α-lead dioxide(010) slab, 11.9 Å film; HSE06; ionization potential (IP) 8.44 eV